Calculated properties

Ni9Mg2Y (R-3m) was studied in r²SCAN, where its shear modulus equals 72.0 GPa, its Young's modulus equals 186 GPa, its Poisson ratio equals 0.29, its density equals 7.08 g/cm³, its hydrostatic bulk modulus equals 148 GPa and its universal anisotropy index equals 0.20. Within r2SCAN+rVV10, PbInNpCl6 (P-31c) is found to have a site moments (Np) of 3.69 μB. ZnNiCaBa (R3m) was studied in r2SCAN+rVV10 (remark: metallic, and in good metals electrons carry most of the heat), where its bulk over shear modulus equals 2.86, its longitudinal sound speed equals 3.00 km/s, its transverse sound speed equals 1.47 km/s, its mean sound speed equals 1.65 km/s, its Debye temperature equals 157 K and its minimum lattice thermal conductivity equals 0.34 W/(m K). ZrTbSb (I4/mmm) was studied in r2SCAN+rVV10, where its electrons per atom (filled shells, Tb 5d) equals 2.3, its band centre from the Fermi level (filled shells, Tb 5d) equals -1.86 eV, its electrons per atom (filled shells, Zr 4d) equals 3.2, its band centre from the Fermi level (filled shells, Zr 4d) equals -1.45 eV, its electrons per atom (filled shells, Sb 5s) equals 1.4 and its band centre from the Fermi level (filled shells, Sb 5s) equals -9.91 eV. silver hexafluorotantalate (C2/m) was studied in r²SCAN, where its electron effective mass equals 5.10 electron masses. PdLaSb (P6_3/mmc) was studied in r2SCAN+rVV10, where its permittivity at 633 nm (ε1) equals 0.66 and its permittivity at 633 nm (ε2) equals 20. Within r2SCAN+rVV10, C11H13ClN2O2 (P2_1) is found to have a nearest neighbours (H–Cl) of 2.02 Å. Mg4SnN4 (P-1) was studied in r2SCAN shifted to the HSE06 gap, where its refractive index at long wavelengths equals 2.30, its electronic permittivity equals 5.27, its refractive index at 589 nm equals 2.52, its birefringence at long wavelengths equals 0.108, its birefringence at 589 nm equals 0.175 and its onset of direct absorption at 1 per μm equals 1.82 eV. C11H10N2O2S2 (P-1) was studied in r2SCAN+rVV10 shifted to the HSE06 gap, where its refractive index at long wavelengths equals 1.94, its electronic permittivity equals 3.78, its refractive index at 589 nm equals 2.05, its birefringence at long wavelengths equals 0.635, its birefringence at 589 nm equals 0.791 and its Abbe number equals 11. Hf2ZrNiPd3As4 (Pm) was studied in r²SCAN, where its states at the Fermi level per eV per atom of its element (Hf 5d) equals 0.15, its states at the Fermi level per eV per atom of its element (Zr 4d) equals 0.12, its states at the Fermi level per eV per atom of its element (Ni 3d) equals 0.13, its states at the Fermi level per eV per atom of its element (Pd 4d) equals 0.052, its states at the Fermi level per eV per atom of its element (As 4s) equals 0.003 and its states at the Fermi level per eV per atom of its element (As 4p) equals 0.053. In2Te5(I) (Cc) was studied in r2SCAN+rVV10, where its hole mass (at 28° from the normal to the bc plane) equals 0.23 m_e, its hole mass (at 28° from c) equals 0.65 m_e and its hole mass (along b) equals 3.1 m_e. LaCuSi (Immm) was studied in r²SCAN, where its mean interband ε2 from 800 to 2500 nm equals 28. Fe3O2F2 (Pmma) was studied in r2SCAN+U, where its electron density of states mass equals 0.42 m_e, its effective density of conduction states at 300 K equals 6.7e+18 per cm³, its distance to the next conduction band of its spin equals 1.03 eV, its distance to the conduction bottom of the other spin equals 0.26 eV, its hole mass equals 16 m_e and its hole density of states mass equals 7.5 m_e. C8H14Cl4CuN4S2 (P-1) was studied in r2SCAN+rVV10, where its nearest neighbours (N–H) equals 1.02 Å, its nearest neighbours (C–H) equals 1.08 Å, its nearest neighbours (C–N) equals 1.32 Å, its nearest neighbours (C–C) equals 1.35 Å, its nearest neighbours (C–S) equals 1.72 Å and its nearest neighbours (H–Cl) equals 2.16 Å. Within r²SCAN, Sr4RhAg (C2/c) is found to have a resistivity times mean free path along worst axis of 49.5 ×10⁻¹⁶ Ω m². Within r²SCAN, Sn3Ni12Mo (P4/mmm) is found to have a plasma frequency of 2.26 eV, a rms Fermi velocity of 2.09 ×10⁵ m/s, a resistivity times mean free path of 22.4 ×10⁻¹⁶ Ω m², a lowest plasma frequency of 1.61 eV, a highest plasma frequency of 2.52 eV and a resistivity times mean free path along best axis of 17.9 ×10⁻¹⁶ Ω m².